V₃NbMn₂O₁₂ (Pm, no. 6); r²SCAN+U; average QTAIM charge of Mn: 1.66 e; average QTAIM charge of Nb: 2.81 e; average QTAIM charge of V: 2.34 e; average QTAIM charge of O: -1.09 e
IrLaGe (P2₁3, no. 198); DFT (r2SCAN); unscreened Drude ħω_p: 2.70 eV; first (lowest) plasmon energy: 13.94 eV; solar absorptance of an opaque sample: 48 %; visible light transmission (VLT) through a 10 nm film: 24 %; interband ε2 averaged over 800–2500 nm: 24
Rh3Ir4 (I4/mmm); DFT (r2SCAN); interband ε2 averaged over 800–2500 nm: 69
Pt₈MnLa₃ (R3m, no. 160); DFT (r2SCAN); electronic density of states at the Fermi level N(EF): 0.46 per eV per atom
UCoAs2 (P4/nmm); DFT (r2SCAN); ε″ (interband, 0.5 eV): 34; ε″ (interband, 0.75 eV): 27; ε″ (interband, 1 eV): 22; ε″ (interband, 1.25 eV): 22; ε″ (interband, 1.5 eV): 28; ε″ (interband, 2 eV): 19
BiAg₂SbTe₄ (P2/m, no. 10); r²SCAN+rVV10; CIELAB lightness L*: 89; CIE a*: -1; CIE b*: -2; CIELAB chroma C*: 2
RhThH₆ (R3̄m, no. 166); DFT (r2SCAN); mean Bader atomic volume of thorium: 20.1 Å³; mean Bader atomic volume of rhodium: 16.1 Å³; mean Bader atomic volume of hydrogen: 5.5 Å³
Mg₂SiO₄ (dimagnesium silicate) (P3̄m1, no. 164); DFT (r2SCAN); hole effective mass in the ab plane: 3.6 m_e; effective mass of holes in the c direction: 8.2 m_e
MoPbNaF₆ (P3̄1c, no. 163); r²SCAN+U; mean atomic spin moment of molybdenum including its induced spin density: 3 Bohr magnetons
Zn2ZrF8 (C2/m); DFT (r2SCAN); elastic constant C44: 26.4 GPa; elastic constant C55: 17.4 GPa; elastic constant C66: 19.4 GPa; elastic constant C15: -27.3 GPa; elastic constant C25: -3.3 GPa; elastic constant C35: -5.9 GPa
Al₈Cu₄Dy (I4/mmm, no. 139); DFT (r2SCAN); principal component of the electric field gradient at the copper site: -2.15 ×10²¹ V/m²; EFG asymmetry parameter η at the Cu site: 0.61; abs(CQ) for Cu: 11.4 MHz; position of the highest-frequency peak in the copper NQR spectrum: 6.05 MHz
RaPbB₂O₆ (R3̄, no. 148); DFT (r2SCAN); electron density-of-states effective mass: 0.88 m_e; NC (300 K): 2.1e+19 per cm³; energy distance from the lowest conduction band to the next: 3.53 eV; hole effective mass mh*: 5.7 m_e; m*_DOS,h: 11 m_e; valence band effective density of states Nv at 300 K: 9.2e+20 per cm³